According to r2SCAN+rVV10, the reaction Nb-O + H2S → Nb-SH + H-O of one molecule with one Nb-O bond in amorphous Nb2O5 (at one 1.86 Å bond picked as typical, with the attacked Nb bonded to 6 O, and the leaving O to 2 Nb at an angle of 145° to the bond, in the product) (remark: a learned potential made the glass; other bonds change too; the molecule splits at another bond first) has a distance from the attacked Nb to the leaving O of 3.18 Å, a distance from the attacked Nb to the molecule's S of 2.44 Å, a distance from the molecule's S to the transferred H of 3.83 Å and a distance from the leaving O to the transferred H of 0.97 Å.